Simulation summary

At the HSE06 level, the (010) surface of SnSi6C in Cm (3.6 Å film) shows a theoretical band gap of 1.0 eV.